Computed values

fluorine substituting for oxygen in amorphous indium gallium oxide with In:Ga = 1:1, at an O site originally bonded to Ga at 2.02 Å, In at 2.09 Å, In at 2.17 Å, In at 2.33 Å, Fermi level at the conduction band minimum, against ½F2 and ½O2
functional: DFT-HSE06
remark: a learned potential made the glass; not checked against measurements; one site in one model; the ion has left its site, so it's more like an interstitial near a neutral vacancy
defect formation energy E^f[X^q] for q = -1: 0.01 eV

chlorine substituting for oxygen in amorphous indium zinc oxide with In:Zn = 5:1, at an O site originally bonded to Zn at 2.04 Å, In at 2.27 Å, In at 2.32 Å, In at 2.43 Å, In at 2.53 Å, Fermi level at the conduction band minimum, against ½Cl2 and ½O2
functional: DD-PBE0
remark: a learned potential made the glass; not checked against measurements; one site in one model
defect formation energy E^f[X^q] for q = +1: 1.25 eV
defect formation energy E^f[X^q] for q = -1: 2.98 eV

ZrN (Fm-3m), neutral N vacancy
functional: RPBE on r2SCAN geometries
remark: not checked against measurements
formation energy referenced to N2: 2.63 eV

MoHCp adsorbed on Mo/N-terminated β-Mo2N(001)
functional: optB88-vdW//rev-vdW-DF2
remark: the same calculation in rev-vdW-DF2 missed its lab check
formation energy with Mo(s), CH4(g) and H2(g) as reference states: 4.30 eV

hexagonal N1 Ta1 (P-62m), neutral tantalum vacancy defect, rich limits set by the pure elements or spontaneous vacancies, ignoring other compounds
functional: optB86b-vdW on r2SCAN geometries
remark: not checked against measurements
formation energy under Ta-rich conditions: 2.82 eV
formation energy under N-rich conditions: 0.14 eV

Cl_i in amorphous InGaZnO4 generated with a cooling rate of 3 K/ps, at a site where it rests at charge -1 as a chloride ion, with Cl bonded to Zn at 2.41 Å, In at 2.58 Å, Fermi level at the conduction band minimum, against ½Cl2
functional: DD-PBE0
remark: a learned potential made the glass; not checked against measurements; one site in one model
defect formation energy E^f[X^q] for q = -1: -0.39 eV

Al centre with 2 N(CH3)2 groups adsorbed at the Al/Rh-terminated (110) face of RhAl
functional: r2SCAN+rVV10//rev-vdW-DF2
remark: the same calculation in rev-vdW-DF2 missed its lab check
reaction energy to form it from solid aluminum and gaseous CH4, NH3 and H2: 1.25 eV

adsorbed SiF on Si-terminated TaSi2(10-12)
functional: r2SCAN+rVV10//rev-vdW-DF2
remark: the same calculation in rev-vdW-DF2 missed its lab check
ΔE_form with HF, SiH4 and H2 gases as the energy reference: -1.83 eV

CCCCHO(ads) on Mo(110)
functional: optB88-vdW//rev-vdW-DF2
remark: the same calculation in rev-vdW-DF2 missed its lab check
ΔE_form with CH4, H2O and H2 gases as the energy reference: 3.46 eV

cyclo[C(CH2CH3)(SiCl2)CHCHCHCH] adsorbed on Si-terminated IrSi(011) (axes b < a < c)
functional: optB88-vdW//rev-vdW-DF2
remark: the same calculation in rev-vdW-DF2 missed its lab check
formation energy w.r.t. CH4(g) + SiH4(g) + HCl(g) + H2(g): 2.49 eV

CH2CH2OH adsorbed on the Ru(0001) surface at an ethylbenzene precoverage of 1.3 nm⁻², 1.59 nm² cell, PhEt: ethylbenzene
functional: rev-vdW-DF2
remark: this method missed its lab check on clean surfaces
ΔE_form with CH4, H2O and H2 gases as the energy reference: 1.45 eV

cyclo-CCCH2CH2CH(O)CHCH2CH2 adsorbed on Ir(211)
functional: RPBE//rev-vdW-DF2
remark: the same calculation in rev-vdW-DF2 missed its lab check
ΔE_form with H2O, CH4 and H2 gases as the energy reference: 9.16 eV

CH2OH adsorbed on Sc/Si-terminated ScSi(010) (axes c < a < b)
functional: RPBE//rev-vdW-DF2
remark: the same calculation in rev-vdW-DF2 missed its lab check
ΔE_form with CH4, H2O and H2 gases as the energy reference: 1.20 eV

CHCHO(ads) on Pt(111)
functional: optB88-vdW//rev-vdW-DF2
remark: the same calculation in rev-vdW-DF2 missed its lab check
ΔE_form with CH4, H2O and H2 gases as the energy reference: 2.46 eV

CH3CHC adsorbed on Si-terminated hexagonal MoSi2(10-11)
functional: rev-vdW-DF2
remark: this method missed its lab check
formation energy relative to CH4(g) and H2(g): 2.43 eV

nitrogen incorporated in place of oxygen in an amorphous oxide of In, Ga and Zn in the atomic ratio 1:3:2, at an O site originally bonded to Ga at 1.85 Å, Ga at 1.87 Å, Ga at 1.89 Å, Fermi level at the conduction band minimum, against ½N2 and ½O2
functional: DFT-r2SCAN
remark: a learned potential made the glass; not checked against measurements, and a related check on crystals missed; one site in one model
defect formation energy E^f[X^q] for q = +1: 5.67 eV
defect formation energy E^f[X^q] for q = -1: 3.32 eV

nitrogen incorporated in place of oxygen in an amorphous oxide of In, Ga and Zn in the atomic ratio 5:1:6, at an O site originally bonded to Ga at 1.82 Å, In at 2.15 Å, In at 2.16 Å, Fermi level at the conduction band minimum, against ½N2 and ½O2
functional: HSE06 (relaxed in HSE06)
remark: a learned potential made the glass; not checked against measurements, and a related check on crystals missed; one site in one model; may include the glass's own relaxation
defect formation energy E^f[X^q] for q = +1: 4.55 eV
defect formation energy E^f[X^q] for q = 0: 4.44 eV
defect formation energy E^f[X^q] for q = -1: 4.18 eV

Al(CH3CH(CH2)CH3)3I/Al3Ti(110) (Al-terminated)
functional: optB88-vdW//rev-vdW-DF2
remark: the same calculation in rev-vdW-DF2 missed its lab check
reaction energy to form it from solid aluminum and gaseous CH4, HI and H2: 4.74 eV

SiCl2F/RuSi(110) (CsCl-type, Ru/Si-terminated)
functional: RPBE//rev-vdW-DF2
remark: the same calculation in rev-vdW-DF2 missed its lab check
formation energy w.r.t. HF(g) + SiH4(g) + HCl(g) + H2(g): -3.11 eV

CH2NCH adsorbate on the Al/Co-terminated CoAl(110) facet
functional: RPBE//rev-vdW-DF2
remark: the same calculation in rev-vdW-DF2 missed its lab check
ΔE_form with CH4, NH3 and H2 gases as the energy reference: 3.48 eV

Al(N(CH3)2) adsorbed on Al-terminated γ-TiAl(110)
functional: r2SCAN+rVV10//rev-vdW-DF2
remark: the same calculation in rev-vdW-DF2 missed its lab check; the slab's lower magnetic state isn't used
reaction energy to form it from solid aluminum and gaseous CH4, NH3 and H2: 0.91 eV

an O vacancy near the interface of amorphous Al2O3 on amorphous In3GaZn2O8, 1.1 Å into the amorphous In3GaZn2O8 from interface 1, at a site bonded to 1 Ga + 1 In + 1 Zn, Fermi level at the VBM of amorphous In3GaZn2O8, against O2 molecules
functional: DFT-r2SCAN
remark: one site in one model; includes a wider rearrangement of the stack; not converged with the cell's size; not checked against measurements
E^f (q = 0): 3.74 eV

an interstitial O2 molecule in amorphous In-Ga-Zn oxide (In:Ga:Zn = 2:1:3), at a site beside a void where it rests at charge 0 as a triplet O2 molecule, with O bonded to In at 2.63 Å, and O bonded to no metal, Fermi level at the conduction band minimum, against O2 gas
functional: DFT-r2SCAN
remark: a learned potential made the glass; not checked against measurements, and a related check on crystals missed; without dispersion; one site in one model
defect formation energy E^f[X^q] for q = 0: 1.33 eV
defect formation energy E^f[X^q] for q = -1: 0.86 eV
defect formation energy E^f[X^q] for q = -2: 0.48 eV

CH3N(CH2)CHCH(O)N(CH3)CH3(ads) on Co(0001)
functional: optB88-vdW//rev-vdW-DF2
remark: the same calculation in rev-vdW-DF2 missed its lab check
formation energy w.r.t. CH4(g) + NH3(g) + H2O(g) + H2(g): 5.58 eV